r2SCAN+rVV10 gives ZrO₂:Ga (Pca2₁, 6.25% cation-site substitution, 1.56% of O sites vacant for charge balance) ((111) film, in-plane biaxial strain +1%, a single quasi-random Zr₃₀Ga₂O₆₃ configuration) a mean Bader net atomic charge on gallium of 2.00 e, a mean Bader net atomic charge on zirconium of 2.69 e and a mean Bader net atomic charge on oxygen of -1.34 e. r2SCAN+rVV10 predicts that zinc blende GaN co-doped with 12.5% Li and 12.5% Nb on the cation sites (zero external stress, random alloy modelled by one Ga₃₆Li₆Nb₆N₄₈ SQS) has a mean Bader net atomic charge on gallium of 1.64 e, a mean Bader net atomic charge on niobium of 2.34 e, a mean Bader net atomic charge on lithium of 0.88 e and a mean Bader net atomic charge on nitrogen of -1.63 e. r2SCAN+rVV10 gives wurtzite-structure GaN containing 16.7 at.% magnesium and 16.7 at.% zirconium relative to total cations ((0001) film, in-plane biaxial strain -2%, a single quasi-random Ga₃₂Mg₈Zr₈N₄₈ configuration) a mean Bader net atomic charge on gallium of 1.65 e, a mean Bader net atomic charge on magnesium of 1.69 e, a mean Bader net atomic charge on zirconium of 2.28 e and a mean Bader net atomic charge on nitrogen of -1.76 e. r2SCAN+rVV10 gives wurtzite GaN doped with 16.7% Sc on the cation sites ((0001) film, in-plane biaxial strain -2%, a single quasi-random Ga₄₀Sc₈N₄₈ configuration) a mean Bader net atomic charge on gallium of 1.66 e, a mean Bader net atomic charge on scandium of 1.89 e and a mean Bader net atomic charge on nitrogen of -1.70 e. r2SCAN+rVV10 predicts that ZrO₂ + 12.5 at.% Ga (cation basis), orthorhombic Pbca, antipolar, with 3.12% of O sites empty to balance the dopant charge (zero external stress, random alloy modelled by one Zr₂₈Ga₄O₆₂ SQS) has a mean Bader net atomic charge on gallium of 2.01 e, a mean Bader net atomic charge on zirconium of 2.68 e and a mean Bader net atomic charge on oxygen of -1.34 e. r2SCAN+rVV10 predicts that layered hexagonal phase of GaN with a gadolinium cation fraction of 33.3%, constrained to stay flat (zero external stress, random alloy modelled by one Ga₃₂Gd₁₆N₄₈ SQS) has a mean Bader net atomic charge on gallium of 1.61 e, a mean Bader net atomic charge on gadolinium of 1.90 e and a mean Bader net atomic charge on nitrogen of -1.71 e. r2SCAN+rVV10 predicts that wurtzite GaN with Zn on 16.7% of the cation sites and Si on 16.7% of the cation sites ((0001) film at -2% biaxial strain, one quasi-random Ga32Zn8Si8N48 cell) has a mean Bader net atomic charge on gallium of 1.68 e, a mean Bader net atomic charge on zinc of 1.12 e, a mean Bader net atomic charge on silicon of 3.16 e and a mean Bader net atomic charge on nitrogen of -1.83 e. r2SCAN+rVV10 gives wurtzite-structure GaN containing 8.33 at.% magnesium and 8.33 at.% silicon relative to total cations (zero external stress, random alloy modelled by one Ga₄₀Mg₄Si₄N₄₈ SQS) a mean Bader net atomic charge on gallium of 1.67 e, a mean Bader net atomic charge on magnesium of 1.70 e, a mean Bader net atomic charge on silicon of 3.13 e and a mean Bader net atomic charge on nitrogen of -1.79 e. r2SCAN+rVV10 predicts that rock salt GaN with Zn on 8.33% of the cation sites and Hf on 8.33% of the cation sites (stress-free, one quasi-random Ga40Zn4Hf4N48 cell) has a mean Bader net atomic charge on gallium of 1.74 e, a mean Bader net atomic charge on hafnium of 2.44 e, a mean Bader net atomic charge on zinc of 1.20 e and a mean Bader net atomic charge on nitrogen of -1.76 e. r2SCAN+rVV10 predicts that layered hexagonal phase of GaN with a gadolinium cation fraction of 16.7%, constrained to stay flat (zero external stress, random alloy modelled by one Ga₄₀Gd₈N₄₈ SQS) has a mean Bader net atomic charge on gallium of 1.66 e, a mean Bader net atomic charge on gadolinium of 1.91 e and a mean Bader net atomic charge on nitrogen of -1.70 e. r2SCAN+rVV10 predicts that wurtzite GaN doped with 16.7% Gd on the cation sites ((0001) film, in-plane biaxial strain +3%, a single quasi-random Ga₄₀Gd₈N₄₈ configuration) has a mean Bader net atomic charge on gallium of 1.62 e, a mean Bader net atomic charge on gadolinium of 1.93 e and a mean Bader net atomic charge on nitrogen of -1.67 e. r2SCAN+rVV10 predicts that monoclinic (P21/c) ZrO2 with Ga on 6.25% of the cation sites and F on 3.12% of the anion sites (stress-free, one quasi-random Zr30Ga2O62F2 cell) has a mean Bader net atomic charge on gallium of 2.03 e, a mean Bader net atomic charge on zirconium of 2.68 e, a mean Bader net atomic charge on oxygen of -1.34 e and a mean Bader net atomic charge on fluorine of -0.80 e. r2SCAN+rVV10 gives rock-salt GaN with 12.5% of the cations replaced by Be and 4.17% of the N atoms removed for charge neutrality (zero external stress, random alloy modelled by one Ga₄₂Be₆N₄₆ SQS) a mean Bader net atomic charge on gallium of 1.72 e, a mean Bader net atomic charge on beryllium of 1.73 e and a mean Bader net atomic charge on nitrogen of -1.80 e. r2SCAN+rVV10 gives gallium- and scandium-doped Pca2_1 ZrO₂ with the two dopants on 6.25% and 6.25% of the cation sites respectively and 3.12% of the O sites vacant for charge compensation (zero external stress, random alloy modelled by one Zr₂₈Ga₂Sc₂O₆₂ SQS) (remark: the polar phase is strongly distorted) a mean Bader net atomic charge on gallium of 2.00 e, a mean Bader net atomic charge on zirconium of 2.68 e, a mean Bader net atomic charge on scandium of 2.11 e and a mean Bader net atomic charge on oxygen of -1.34 e. r2SCAN+rVV10 predicts that layered hexagonal (held flat) GaN with In on 16.7% of the cation sites (stress-free, one quasi-random Ga40In8N48 cell) has a mean Bader net atomic charge on gallium of 1.69 e, a mean Bader net atomic charge on indium of 1.65 e and a mean Bader net atomic charge on nitrogen of -1.69 e. r2SCAN+rVV10 predicts that t-phase Hf₀.₅Zr₀.₅O₂ (P42/nmc) with 6.25% Ga (cation-site basis) and 1.56% compensating O vacancies (O-site basis) (epitaxial constraint: polar phase (111), biaxial strain -1%, orientation of lowest energy for this phase, 1 SQS, Hf₁₅Zr₁₅Ga₂O₆₃) (remark: the tetragonal cell is distorted, and is tetragonal only on average) has a mean Bader net atomic charge on gallium of 1.99 e, a mean Bader net atomic charge on hafnium of 2.73 e, a mean Bader net atomic charge on zirconium of 2.69 e and a mean Bader net atomic charge on oxygen of -1.35 e.